Simulation summary

* Zr$_{2}$Hf$_{4}$CN$_{5}$ (C2/m), $\mathrm{P_{N}}$ (site 2 of 3), substituted fraction x = 1/15: GGA-PBEsol energy of substitution 3.32 eV
* CaAgF4 (I4/mcm), Cl substituting for F, 1 in 16: AM05 (remark: doubtful: it includes the strain energy of another functional's geometry) energy of substitution 2.23 eV
* ZrP$_{2}$S$_{6}$ (P4$_{2}$/m), $\mathrm{C_{P}}$, substituted fraction x = 1/8: r²SCAN energy of substitution 2.82 eV
* Zn$_{2}$SiO$_{4}$-II, $\mathrm{Te_{Si}}$, substituted fraction x = 1/4: r²SCAN energy of substitution 7.36 eV
* Cu3AsS4 (P-43m), Mo substituting for As, 1 in 4: GGA-PBEsol energy of substitution -1.09 eV
* InIr$_{2}$Mg (Fm$\bar{3}$m), $\mathrm{Ca_{Mg}}$, substituted fraction x = 1/8: HSE06 energy of substitution 1.07 eV
* monoclinic HfTaSn₂S₈ (C2/m, monoclinic), Sb incorporated on the Sn sublattice, sublattice concentration 1/4: HSE06+D3(BJ) energy of substitution 1.44 eV
* AlNb$_{2}$C MAX phase (P6$_{3}$/mmc), $\mathrm{Sn_{Al}}$, substituted fraction x = 1/8: PET-OMAD-S (machine-learned potential) energy of substitution 0.17 eV
* CuLi$_{2}$O$_{2}$ (C2/m), $\mathrm{Cd_{Li}}$, substituted fraction x = 1/12: r2SCAN+rVV10 energy of substitution 3.20 eV
* Sn$_{4}$NbS$_{6}$Se$_{4}$ (P3m1), $\mathrm{P_{Se}}$ (site 3 of 4), substituted fraction x = 1/12: PET-OMat-S (machine-learned potential) (remark: doubtful: it includes the strain energy of another functional's geometry) energy of substitution 1.63 eV
* Zn$_{2}$Rh$_{2}$Sr (Fmmm), $\mathrm{Cd_{Zn}}$ (5-fold site), substituted fraction x = 1/12: PET-MAD-S 1.6 (machine-learned potential) energy of substitution 0.66 eV
* CuPdYLa (F$\bar{4}$3m), $\mathrm{Ni_{Cu}}$, substituted fraction x = 1/8: r²SCAN energy of substitution -0.12 eV
* NiIrV$_{6}$ (Pm$\bar{3}$), $\mathrm{Mn_{Ir}}$, substituted fraction x = 1/4: GGA-PBEsol energy of substitution 1.15 eV
* monoclinic W₂TiMoSe₈ (Cm, monoclinic), Nb incorporated on the W sublattice (site 2 of 2), sublattice concentration 1/4: rVV10 energy of substitution -0.96 eV
* Al$_{13}$Co$_{4}$ (Pnnm), $\mathrm{Hg_{Al}}$ (site 8 of 15), substituted fraction x = 1/78: MACE-MPA-0 (machine-learned potential) energy of substitution 1.36 eV
* triclinic MnWO₄ (P-1), Cu_Mn, sublattice concentration 1/6: HSE06 energy of substitution 3.65 eV